According to HSE06 with spin-orbit coupling where it matters, at 300 K, the yttrium scandium oxide YSc₃O₆ (P2₁/m) has an electron density-of-states effective mass (HSE06) of 1.00 mₑ.
According to HSE06 with spin-orbit coupling where it matters, at 300 K, wurtzite-stannite Ag₂HgSe₄Sn (carriers: electrons) has an electron density-of-states effective mass (HSE06) of 0.07 mₑ.
At the HSE06 with spin-orbit coupling where it matters, at 300 K level, monoclinic indium niobate shows an electron density-of-states effective mass (HSE06) of 2.28 mₑ.
According to HSE06 with spin-orbit coupling where it matters, at 300 K, CaGe4O9 (C2) has an electron density-of-states effective mass (HSE06) of 0.37 mₑ.
According to HSE06 with spin-orbit coupling where it matters, at 300 K, Au₂CdO₄Si (I4̄) has an electron density-of-states effective mass (HSE06) of 0.54 mₑ.
According to HSE06 with spin-orbit coupling where it matters, at 300 K, O₆Sr₂TeZn (C2/m) has an electron density-of-states effective mass (HSE06) of 0.35 mₑ.
According to HSE06 with spin-orbit coupling where it matters, at 300 K, rhombohedral lanthanum aluminate has an electron density-of-states effective mass (HSE06) of 0.92 mₑ.
At the HSE06 with spin-orbit coupling where it matters, at 300 K level, the barium strontium indium oxide Ba₂SrIn₂O₆ (I4/mmm) shows an electron density-of-states effective mass (HSE06) of 0.38 mₑ.
At the HSE06 with spin-orbit coupling where it matters, at 300 K level, calcite-type indium borate shows an electron density-of-states effective mass (HSE06) of 0.47 mₑ.
At the HSE06 with spin-orbit coupling where it matters, at 300 K level, the copper tantalum oxide CuTaO₃ (C2/m) shows an electron density-of-states effective mass (HSE06) of 9.10 mₑ.
According to HSE06 with spin-orbit coupling where it matters, at 300 K, tetragonal MoO₆Sr₂Zn has an electron density-of-states effective mass (HSE06) of 3.20 mₑ.
According to HSE06 with spin-orbit coupling where it matters, at 300 K, AsO₃Tl (R3̄) has an electron density-of-states effective mass (HSE06) of 2.49 mₑ.
According to HSE06 with spin-orbit coupling where it matters, at 300 K, ordered Sc₀.₅In₀.₅N (Pmc2₁) has an electron density-of-states effective mass (HSE06) of 0.35 mₑ.
At the HSE06 with spin-orbit coupling where it matters, at 300 K level, h-barium titanate shows an electron density-of-states effective mass (HSE06) of 0.72 mₑ.
According to HSE06 with spin-orbit coupling where it matters, at 300 K, SrUO₄ (strontium uranate) (R3̄m) has an electron density-of-states effective mass (HSE06) of 15.50 mₑ.
At the HSE06 with spin-orbit coupling where it matters, at 300 K level, O₄₀S₇Sn₈Te (C2) (carriers: electrons) shows an electron density-of-states effective mass (HSE06) of 0.87 mₑ.